Calculated properties

| Formula | Space group | System | Method | Remark | Result |
|---|---|---|---|---|---|
| AlB2-type CaGa2 | - | (11-20) face, 10.8 Å thick film | PBEsol | - | density of states within about 0.2 eV of the Fermi level 0.824 states/eV per atom |
| trigonal SnSTe | P3m1 | ultrathin sheet, 1 layer thick | r2SCAN+D3(BJ) | - | density of states within about 0.2 eV of the Fermi level 0.362 states/eV per atom |
| CeCu2Ge2 | I4/mmm | (100) surface, 4.2 Å film | r2SCAN | - | density of states within about 0.2 eV of the Fermi level 1.711 states/eV per atom; spin polarisation near the Fermi level 82.05 %; largest spin moment on one atom 0.824 μB |
| tetragonal CoCuAl | I4mm | (100) face, 7.2 Å thick film | r2SCAN | - | density of states within about 0.2 eV of the Fermi level 0.864 states/eV per atom |
| hexagonal VN (vanadium nitride) | P6_3mc | (11-20) face, 4.5 Å thick film | PBE | - | density of states within about 0.2 eV of the Fermi level 0.680 states/eV per atom |
| PtNiGeSi | - | thin film exposing the (110) face, ~7 Å slab cut parallel to {110} of the tetragonal parent structure, with Hf occupying the outermost Ge sites | PBEsol | doubtful | density of states within about 0.2 eV of the Fermi level 0.323 states/eV per atom |
| ZrWC2 | - | thin film exposing the (11-20) face, film thickness ~9 Å, plane indexed on the ordered lattice, Ti replacing the outermost W atoms | PBEsol | - | density of states within about 0.2 eV of the Fermi level 0.380 states/eV per atom; spin polarisation near the Fermi level 11.39 %; largest spin moment on one atom 0.035 μB |
| hexagonal AgZn2 | P6_3/mmc | (10-10) face, 4.4 Å thick film | PBEsol | doubtful | density of states within about 0.2 eV of the Fermi level 0.342 states/eV per atom |